Computed values

formula  space group  case  theory  remark  migration volume (positive if pressure raises the barrier) [Å^3]  strain derivative of the migration barrier for biaxial strain in the (001) plane (tensile positive) [meV/%]  change in migration barrier per unit tensile strain, uniaxial stress along [100] [meV/%]
hafnia  Pca21  Sn interstitial migration, path: the lowest for long-range travel along one line, charge 0  r2SCAN meta-GGA  a rival form or path lies close; not checked against measurements  -1.9  30  -9